First-principles data

CsNbWO5F2 (Pmn21), (010) surface by r²SCAN+rVV10 => surface energy 0.36 J/m²
Al2CS (I-42d), (112)-oriented surface by r2SCAN => surface energy 1.57 J/m²
Cd2V2O7 (Fd-3m), (210)-oriented surface by r²SCAN+U (remark: perhaps lowered by a distortion) => surface energy 0.86 J/m²
La6ZnSnN2 (Fm-3m), (311)-oriented surface by r2SCAN => surface energy 1.00 J/m²
LiIrPd3Zn3 (Cmme), (010)-oriented surface by r2SCAN => surface energy 1.59 J/m²
TiNbAl2 (Amm2), (100)-oriented surface by r2SCAN => surface energy 2.07 J/m²
Ba4NiO6 (R-3c), (10-11)-oriented surface, non-spin-polarized by r²SCAN+rVV10 => surface energy 1.00 J/m²
Ti2ReAl (Fm-3m), (110)-oriented surface by PBEsol => surface energy 2.25 J/m²
Ba2P2S6 (P-1), (101)-oriented surface by r²SCAN+rVV10 => surface energy 0.33 J/m²
La2Ru (Pnma), (110) surface by r2SCAN => surface energy 0.80 J/m²
LiAlB8 (Pmn2_1), (012)-oriented surface by r2SCAN => surface energy 2.13 J/m²
K4H(OH)3 (R3m), (10-11)-oriented surface by r2SCAN (remark: may be polar) => surface energy 0.15 J/m²
Tl2TiO3 (Cmcm), (310)-oriented surface by r2SCAN (remark: perhaps lowered by a distortion) => surface energy 0.20 J/m²
Ra3SnSi3Se (C2/m), (20-1) surface by r²SCAN+rVV10 => surface energy 0.63 J/m²
YTe3 (Cmcm), (010)-oriented surface by r²SCAN+rVV10 => surface energy 0.18 J/m²
Bi2Hf5N4 (P-3m1), (0001) surface by r²SCAN+rVV10 => surface energy 0.25 J/m²
Fe8Ga (I4/mmm), (100)-oriented surface by r2SCAN => surface energy 2.23 J/m²
CoScO3 (Pnma), (121) surface, no spin by r2SCAN => surface energy 1.82 J/m²
Zn2Sn2Sb3As (C2), (110)-oriented surface by r²SCAN+rVV10 (remark: may be polar) => surface energy 0.73 J/m²
Ba2AlNbO6 (Pmc2_1), (112)-oriented surface by r2SCAN (remark: perhaps lowered by a distortion) => surface energy 0.81 J/m²
Sr3Ge2Te6 (R-3c), (01-15)-oriented surface by r2SCAN => surface energy 0.27 J/m²
LuScMg4Rh4 (Amm2), (011) surface by r2SCAN => surface energy 1.23 J/m²
Mn2TaSe6 (C2/m), (20-1)-oriented surface by r²SCAN+rVV10 => surface energy 0.18 J/m²
Si2O(BO3)2 (Cm), (001)-oriented surface by r²SCAN+rVV10 (remark: may be polar) => surface energy 2.21 J/m²
Ba4LaSbSe4 (I4/m), (100)-oriented surface by r2SCAN => surface energy 0.46 J/m²
Ag15MgCd8AlGe7Se32 (P1), (101)-oriented surface by r2SCAN => surface energy 0.34 J/m²
RbLa4InTe4 (C2/m), (001) surface by r²SCAN+rVV10 => surface energy 0.51 J/m²
Fe3Co2B3 (I-42m), (310)-oriented surface by r2SCAN => surface energy 2.60 J/m²
Zr3Au4Sn4 (P-43m), (110)-oriented surface by r2SCAN => surface energy 1.37 J/m²
GeSi4C5 (P63mc), (10-10) surface by r²SCAN+rVV10 => surface energy 2.67 J/m²
pyrochlore Ho2Ge2O7, (110)-oriented surface by r2SCAN (remark: may be polar) => surface energy 1.73 J/m²
Y7Pd3 (P6_3mc), (11-20)-oriented surface by r2SCAN => surface energy 1.08 J/m²